Simulation summary

FeC6N6H8O2 (C2/m), fluorine on the oxygen site, 1 out of 4 | DFT-LDA | theoretical widest gap near the Fermi level 0.518 eV | theoretical gap between filled and empty levels 0.000 eV
Mn2Al5Ga (Cmmm) | BLYP (remark: doubtful: it includes the strain energy of another functional's geometry) | formation energy -0.13 eV/atom
CaNi2O5 (Cmcm), copper on the nickel site, 25% Cu doping | DFT (PBEsol) (remark: not the ground state; doubtful) | net spin moment of the cell 4.326 μB
Ge4SSe3 (Cmc2_1), free-standing 2D crystal, 2 ML | rev-vdW-DF2 | mean distance to the nearest neighbour 2.504 Å | height between the outermost atoms 8.114 Å | mean spacing of the layers 5.449 Å
ZrNi2Cu (I4/mmm), (100) surface plane, 5.7-Å-thick slab | BEEF-vdW | work function 4.10 eV
Ag2SiTe3 (Cmc2_1) | PET-OMat-S (machine-learned potential) | volume 31.3 Å³/atom
α-tellurium(IV) oxide, copper on the tellurium site, 1 out of 16 | r2SCAN meta-GGA | net spin moment of the cell 0.980 μB | largest spin moment on one atom 0.155 μB
chalcopyrite silver thioaluminate (I-42d), ruthenium on the silver site, 1 out of 10 | r2SCAN+D3(BJ) | net spin moment of the cell 3 μB | largest spin moment on one atom 2.165 μB
Ag2TeS2Se (Cc), Bi substituting for Te, 1 in 8 | HSE06 hybrid DFT (remark: doubtful: the cell isn't fully relaxed) | substitution energy 0.41 eV
Co2Zn2SnGe (Amm2) | DFT (PBEsol) | volume 15.4 Å³/atom
Cd2Zn5S5Te2 (R3m), neutral sulfur vacancy defect (site 5 of 5), 42-atom host supercell | r2SCAN+rVV10 | theoretical widest gap near the Fermi level 1.043 eV | theoretical gap between filled and empty levels 1.043 eV
W2Mo2Ir3Pt (Pmm2) | r2SCAN meta-GGA | density of states within about 0.4 eV of the Fermi level 0.546 states/eV per atom
Cu2SnP2 (P-3m1), (11-20) surface plane, 5.7-Å-thick slab | DFT (PBEsol) | theoretical band gap 0.00 eV
Sc5PS4 (Immm), neutral sulfur vacancy defect (site 2 of 2), 30-atom host supercell | DFT (PBEsol) | density of states within about 0.4 eV of the Fermi level 0.465 states/eV per atom
BaAg2Te2 (Pnma), (010) surface plane, 6.9-Å-thick slab | HSE06 hybrid DFT | ionization potential 4.44 eV
Ti3MoNi2 (P4/mmm), (110) surface, 6.6 Å film | DFT (PBEsol) | work function 4.44 eV
Rb7Au5O2 (Immm), nitrogen on the oxygen site, 1 out of 4 | DFT-LDA (remark: doubtful: it includes the strain energy of another functional's geometry) | substitution energy 4.40 eV
BaMgO2 (P4/nmm), (100) surface plane, 7.8-Å-thick slab | HISS | theoretical smallest direct gap 4.472 eV
MgLa2Ge2 (P4/mbm), neutral lanthanum on the magnesium site, 30-atom supercell, referenced to the pure elements | DFT (PBEsol) | formation energy 0.50 eV
Hf2FeIr2CoGa2 (P-4m2) | r2SCAN meta-GGA (remark: doubtful: it includes the strain energy of another functional's geometry) | formation energy -0.66 eV/atom
double perovskite Sr2IrCuO6 | SevenNet-0 (machine-learned potential) (remark: not the ground state; doubtful: it relaxed to a cell whose proportions differ from the given one's by over 8%) | formation energy -1.60 eV/atom
gamma-Ni31Si12 | AM05 | density of states within about 0.4 eV of the Fermi level 0.688 states/eV per atom
Zr6CuTe2 (P-62m), (10-10) surface plane, 13.1-Å-thick slab | optPBE-vdW | theoretical band gap 0.00 eV
Sc2TiZn3 (P4/mmm), (110) surface plane, 6.9-Å-thick slab | GAM | work function 3.80 eV
quartz (silicon(IV) oxide) (P3_221), (0001) surface plane, 5.5-Å-thick slab | HSE06@PBE | ionization potential 9.62 eV [observed: SiO2 (amorphous): ionisation energy = 9.4 eV]
double perovskite In2MnNiO6, (010) surface plane, 5.3-Å-thick slab | DFT (PBEsol) | ionization potential 5.34 eV
YTaO4 (yttrium orthotantalate) (I4_1md) | rMS-RPBEl | electron effective mass 1.05 m_e
Mg5PtZn4 (P4/mmm), neutral platinum on the zinc site (8-fold site), 40-atom supercell, referenced to the pure elements | r2SCAN meta-GGA (remark: doubtful) | formation energy -1.87 eV
Sr2AuZn3 (Fmmm), neutral interstitial strontium, 36-atom host supercell | HISS | density of states within about 0.4 eV of the Fermi level 0.512 states/eV per atom
Ba2LaRuO6 (R-3), germanium on the ruthenium site, 1 out of 4 | DFT (PBEsol) (remark: not the ground state) | substitution energy -1.53 eV
WPt6Cu (P4/mmm), Pd substituting for Pt (next to 4 Cu and 8 Pt), 1 in 24 | HSE06 hybrid DFT | substitution energy 0.02 eV
Ag2InGaSe2Te2 (C2), (100) surface plane, 9.3-Å-thick slab | DFT (PBEsol) (remark: doubtful: the cells may differ in a second way, such as a distortion that only some of them made, so their differences needn't come from the stated change) | ionization potential 5.26 eV